Task: estimate the r2SCAN+rVV10 result for EtOH adsorbed on hydroxylated rutile SnO2(110), with 4.7 terminal OH and 4.7 bridging OH per nm² (undissociated, 0.78 molecules/nm²) (remark: not checked against measurements; depends on the slab's thickness).
Answer: E_ads (negative for stable adsorption) -0.75 eV

Task: estimate the ωB97M-V//ωB97X-D3(BJ) result for the gas-phase reaction C6H5NH2 + cyclo[NHSiH2NHSiH2] → C6H5NHSiH2NHSiH2NH2 (second reactant: a molecular model of a silazane ring of two Si; surface modeled: silicon nitride) (remark: not checked against measurements; a structure keeps a stray imaginary mode).
Answer: activation enthalpy at 298 K relative to the separated reactants on the singlet surface 64.4 kJ mol⁻¹

Q: What does r2SCAN meta-GGA give for the bcc Mo(110) / C54 TiSi2(001) junction (listed from the bottom up, matched at 11:4 surface cells, strained by up to 2%, each crystal's close-packed rows turned from the last one's by 12°, with a the shortest axis and c the longest) (remark: an idealized interface)?
A: The interface interlayer spacing, Mo below, TiSi2 above is 2.23 Å, the shortest Mo-Si distance between the lower Mo and the upper TiSi2 is 2.44 Å and the shortest Mo-Ti distance between the lower Mo and the upper TiSi2 is 2.54 Å.

Q: What does rev-vdW-DF2 with spin-orbit coupling give for single-layer MoS2 stacked on polar single-layer CuInP2Se6 (cells: 2×2 on 1×1, polar layer: strained to match, dipole toward MoS2, Cu side at the interface) (remark: not checked against measurements)?
A: The valence band maximum relative to the vacuum above (at Γ in the supercell's folded zone) is -5.494 eV, the layer-resolved VBM weight (layer 1, numbered bottom to top) is 99 %, the layer-resolved VBM weight (layer 2, numbered bottom to top) is 1 %, the conduction band minimum at the supercell Γ point relative to the vacuum level above is -4.495 eV, the wavefunction weight on layer 1 from the bottom at the conduction band edge E_c is 96 % and the wavefunction weight on layer 2 from the bottom at the conduction band edge E_c is 4 %.

Task: estimate the ωB97M-V//r2SCAN+rVV10 result for the reaction SiCl4(g) + H* → SiCl3* + HCl(g) (exchange with a surface group; the two bonds swap partners) at a surface Si atom at a step's edge on Si(001)-(2×1)-H surface with SB steps (unrebonded) (periodic surface cell, 4.73 nm²) (remark: not checked against measurements).
Answer: adsorption energy before reaction, E(adsorbed) − E(separated) -0.38 eV, reaction energy with both reactants and products at infinite separation 0.79 eV, reaction energy from separated reactants to adsorbed products, before desorption 0.58 eV and energy of desorption of the gaseous product 0.21 eV

Task: estimate the optB88-vdW on rev-vdW-DF2 geometries result for an ordered monolayer of the thiol C12H26S (R-SH → RS* + H*, R = dodecyl, H* on a surface anion) on bare (10-10)-oriented GaN surface (remark: not checked against measurements; a small difference, which magnifies errors).
Answer: ΔE_rxn per additional molecule for a coverage change from 2.43 to 3.04 nm⁻² (exothermic if negative) -4.4 eV and ΔE_rxn per additional molecule for a coverage change from 3.04 to 4.06 nm⁻² (exothermic if negative) -4.3 eV

Q: What does r2SCAN+rVV10 give for the reaction Hf(SCH3)* + CH3SH(g) → Hf(SCH3)2* + H* (on O) at a top Hf atom (originally bonded to 6 O) on bare monoclinic HfO2(-111) (1.31 nm² cell) (remark: not checked against measurements)?
A: The reaction energy for uptake of the ligand is -1.43 eV.

Task: estimate the r2SCAN+rVV10 result for a wurtzite-phase AlN (0001) layer between two grounded Re (0001) contacts (8 cation planes thick, hcp Re strained to fit the film, abrupt single-domain model, planes counted from the interface that the polarization points away from) (remark: not checked against measurements).
Answer: Bader charge averaged over the cations in cation plane 1 2.39 e, Bader charge averaged over the cations in cation plane 2 2.40 e, Bader charge averaged over the cations in cation plane 3 2.40 e, Bader charge averaged over the cations in cation plane 4 2.40 e, Bader charge averaged over the cations in cation plane 5 2.40 e and Bader charge averaged over the cations in cation plane 6 2.40 e

Task: estimate the LDA on r2SCAN+rVV10 geometries result for a slab model of the tetragonal HfO2 (101) surface (P42/nmc, free-standing, 6 cation layers) (indexed using lattice constants 3.6 × 3.6 × 5.2 Å, uncoated, 1 V_O and 2 Hf-site Dy per lateral cell of 45 Å², dopants confined to the outermost cation plane) (remark: the same calculation in r2SCAN+rVV10 missed its lab check; the doped film is only metastable; the doped film is only metastable with the dopants in the middle).
Answer: segregation energy from the film's middle (negative if favorable) -0.592 eV per Dy

Q: What does transition-state theory on rev-vdW-DF2//r2SCAN+rVV10 give for bis(ethylcyclopentadienyl)ruthenium adsorbed on a full inhibitor layer of 3-hexyne (bound by hexyne → C6H9* + ½ H2; 2.8 per nm²) on clean (100)-oriented TiN surface (simulation cell cross-section 1.78 nm²) (remark: not checked against measurements; its electronic state is in doubt; with estimated vibrations)?
A: The activation energy for molecular desorption from the Arrhenius equation at 250 °C is 0.54 eV, the base-10 logarithm of the rate constant for desorption of the intact molecule in s⁻¹ at 150 °C is 11.7 and the base-10 logarithm of the rate constant for desorption of the intact molecule in s⁻¹ at 250 °C is 13.0.

Q: What does PBE0-D3(BJ)//ωB97X-D3(BJ) give for the B⁻ + S channel of DEA to gaseous BS (remark: not checked against measurements)?
A: The thermochemical onset at 0 K is 5.45 eV.

Task: estimate the BEEF-vdW on rescaled rev-vdW-DF2 geometries result for Ge in place of one Ru atom 4.2 Å below the Al/Ru-terminated RuAl(110) surface (remark: the same calculation in rev-vdW-DF2 missed its lab check on pure metals).
Answer: E_f(Ge_Ru) with respect to solid Ge and Ru 1.09 eV

Q: What does harmonic transition-state theory on optB88-vdW//rev-vdW-DF2 give for the reaction Al(CH3CH(CH2)CH3)3Cl* + CoCl* → Al(CH3CH(CH2)CH3)2Cl* + Co(CH3CH(CH2)CH3)Cl* on Al/Co-terminated CoAl(110) (remark: the same calculation in rev-vdW-DF2 missed its lab check on barriers; the program warned about an electronic state; further bonds break past the saddle)?
A: The log10(k_f/s⁻¹) at 200 °C, per site at unit coverages is 2.0, the log10(k_f/s⁻¹) at 300 °C, per site at unit coverages is 3.8, the log10(k_f/s⁻¹) at 400 °C, per site at unit coverages is 5.1 and the log₁₀(k_−1/s⁻¹), reverse step, per site with θ = 1 for each reacting adsorbate, T = 300 °C is 0.5.

Task: estimate the PBE0-D3(BJ)//ωB97X-D3(BJ) result for dissociative electron capture by gaseous GeHI3 to give GeHI2 + I⁻ (remark: not checked against measurements).
Answer: thermochemical onset at 0 K -0.44 eV

Task: estimate the DFT-LDA result for perovskite BaZrO3 with 2 Ca for Ba in 8 formula units (one quasi-random cell, stress-free, space group Pmm2, pseudocubic axes a ≤ b ≤ c) (remark: not checked against measurements; the perovskite cell's tilts and polarity may come from its cation order).
Answer: mean octahedron–anion–octahedron bond angle 160.3 °

Q: What does r2SCAN+rVV10//rev-vdW-DF2 give for the elementary step CH3NH* → CH3N* + H* over the silicon-terminated (021) facet of C49-phase TiSi2 (axis convention a < c < b) (remark: not checked against measurements)?
A: The reaction energy at infinite separation of the adsorbed species is 0.12 eV.

Task: estimate the r2SCAN meta-GGA result for polar orthorhombic (Pca21) HfO2 with Ga on 12.5% of the cation sites and Ta on 12.5% of the cation sites (stress-free, one quasi-random Hf24Ga4Ta4O64 cell, uniform polarization reversal with the polar and spacer layers swapping roles) (remark: the same calculation in r2SCAN+rVV10 missed its lab check; real films switch at far lower fields).
Answer: intrinsic switching field from the maximum slope of the energy path, forward 14.0 MV/cm and E_c,int from the path's maximum slope, backward direction 9.4 MV/cm

Task: estimate the a collision-limit estimate on CCSD(T)//PBE0-D3(BJ) result for the gas-phase reaction GeH3(NMe2) → GeH2(NMe2) + H (remark: not checked against measurements).
Answer: upper-limit estimate of log10(k_∞ / s⁻¹) at T = 200 °C -20.5, upper-limit estimate of log10(k_∞ / s⁻¹) at T = 300 °C -14.0 and upper-limit estimate of log10(k_∞ / s⁻¹) at T = 400 °C -9.4

Task: estimate the DD-RSH-CAM result for Ti(i) in 4H-SiC (remark: a lower state may be missing; less sure for a partly filled d or f shell; a charge may not be stable; this method missed its lab check).
Answer: (0/1−) charge transition level above the VBM 3.32 eV and (0/1−) charge transition level below the CBM 0.02 eV

Task: estimate the ωB97M-V/C-PCM//B3LYP-D4 result for the reaction of the silicon oxynitride model cluster Si(NHSiH3)(OSiH3)(OH)-NHSiH3 with aqueous HF2⁻ to break the Si–N bond (plus 3 explicit H2O, etchant conc. 1 M, proceeding associatively) (remark: this method missed its lab check; ωB97M-V's Si-N barriers are far below those from measured etch rates).
Answer: ΔG‡ at 25 °C (maximum rise in G from the reactants or any prior minimum) 50.3 kJ mol⁻¹ and lg(k/s⁻¹) per bond from Eyring theory at 25 °C and c(etchant) = 1 mol/L 4.0

Q: What does HSE06 hybrid DFT give for polar orthorhombic (Pca21) ZrO2 with Sr on 6.25% of the cation sites and compensating vacancies on 3.12% of the O sites (stress-free, one quasi-random Zr30Sr2O62 cell, single domain, axis 1 the long one and 3 along the polarization as counted from fluorite) (remark: not checked against measurements)?
A: The e33 is -1.29 C/m², the e31 is -1.50 C/m², the e32 is -2.04 C/m², the e15 is -0.51 C/m² and the e24 is 0.47 C/m².

Q: What does ωB97M-V without VV10//ωB97X-D3(BJ) give for gaseous Ga(NH2)2 (name: diamidogallium)?
A: The dipole moment is 0.02 D.

Q: What does transition-state theory on r2SCAN+rVV10 give for the reaction SiH4(g) → SiH3* + H* (dissociative adsorption; SiH3 goes to the Si atom and H to the Ge atom) at the two atoms of one dimer (bare Si and bare Ge) on clean Si0.5Ge0.5(001)-(2×1) strained to Si (−2.0%) (periodic surface cell, 2.36 nm²) (remark: this method missed its lab check on barriers; one random arrangement of the alloy)?
A: The log10 of the number of barrier crossings per second per free site from the gas at 1 Torr, 400 °C is 1.6, the log10 of the number of barrier crossings per second per free site from the gas at 1 Torr, 600 °C is 2.0, the log10 of the number of barrier crossings per second per free site from the gas at 1 Torr, 800 °C is 2.3, the log10 of the number of barrier crossings per second per free site from the gas at 1 Torr, 1000 °C is 2.5, the lg(k/s⁻¹), adsorbed state → TS, at 400 °C is 8.6 and the lg(k/s⁻¹), adsorbed state → TS, at 600 °C is 9.4.

Q: What does PBE0-D3(BJ)//ωB97X-D3(BJ) give for the gas-phase dissociative ionization e⁻ + RuO3F2 → RuO3F + F⁺ + 2 e⁻ (remark: not checked against measurements; the double hybrid and the other functionals disagree)?
A: The thermochemical onset at 0 K is 19.13 eV.